First-principles data

At the DFT-PBEsol level, monoclinic CoNi4Cu3 [P2/m, monoclinic] (biaxially strained by -1% in the (001) plane) shows a largest Co–ligand distance in the first coordination shell of 2.499 angstrom and a lattice strain Δd/d0 of the (001) planes of 0.674 %.
According to PET-MAD-S 1.6+D3(BJ) (machine-learned potential), tetragonal CsNa2TaSe4 [I-42m, tetragonal] has a bulk modulus of 22 GPa.
According to DFT-r2SCAN, monoclinic Al4PAsBiSb [Pm, monoclinic] has a volume of 25.9 Å^3/atom.
At the rVV10 level, orthorhombic C4H12Si [Pnma, orthorhombic] (at a pressure of 8 GPa) shows a me* of 0.61 mₑ.
According to PET-OMat-S (machine-learned potential), RhGa2 [Fm-3m] (on the lattice of RhSn2) has a Voigt–Reuss–Hill shear modulus of 22.37 GPa, a VRH Young's modulus of 48.72 GPa, a C11 of 45.63 GPa, a C12 of 6.81 GPa, a C44 of 24.60 GPa and a Poisson's ratio (Voigt–Reuss–Hill average) of 0.089.
At the DFT-HSE06 level, monoclinic PtS2O8 [C2/m, monoclinic] shows a computed smallest direct gap of 3.719 eV and a median photon energy hν for optical transitions of 10.09 eV.
At the DFT-PBEsol level, trigonal Mn3Hg3S4Te2 [P3m1, trigonal] shows a volume of 25.7 Å^3/atom.
According to PET-OMat-S (machine-learned potential), Au2AlAsSe4 [I-4] has an E_f of -0.18 eV/atom.
At the rev-vdW-DF2 level, orthorhombic RuNiCu [Imm2, orthorhombic] shows a volume of 12.2 Å^3/atom.
According to DFT-HSE06, orthorhombic Ba2HgSbBi [Cmc21, orthorhombic] has a computed bandgap energy of 0.26 eV.
According to DFT-r2SCAN, trigonal KAgPtF6 [P312, trigonal] (biaxially strained by -2% in the (0001) plane) has a volume of 17.5 Å^3/atom.
According to PET-OMAD-S (machine-learned potential), Au3AgIn3Sb2 [I-4m2] has a volume of 23.4 Å^3/atom.
At the DFT-r2SCAN level, orthorhombic V5Ir [Cmmm, orthorhombic] (biaxially strained by +3% in the (100) plane) shows a computed bandgap energy of 0.00 eV.
At the PET-OMat-S (machine-learned potential) level, monoclinic Cr3NiP4 [Cc, monoclinic] shows a Voigt–Reuss–Hill shear modulus of 100.7 GPa, a VRH Young's modulus of 245.7 GPa, a largest normal-mode wavenumber at the simulation cell's Brillouin-zone center of 428.4 cm-1, a ΔE relative to the Pm configuration of 25.28 meV atom⁻¹, a Poisson's ratio (Voigt–Reuss–Hill average) of 0.220 and a polycrystalline longitudinal sound velocity of 7.020 km/s.
At the DFT-r2SCAN level, rhombohedral Pt3Cu4 [R3m, rhombohedral] (biaxially strained by -2% in the (0001) plane) shows an a of 2.639 angstrom, a c-axis lattice parameter of 45.60 angstrom, a density ρ of 15.21 g cm⁻³, an average nearest-neighbor distance of 2.583 angstrom, a shortest Pt nearest-neighbour distance of 2.639 angstrom and a largest Pt–ligand distance in the first coordination shell of 2.944 angstrom.
At the SevenNet-0 (machine-learned potential) level, rhombohedral RuInF6 [R-3m, rhombohedral] (remark: not the ground state; without LO-TO splitting) shows a highest Γ-point phonon frequency of 551 cm-1.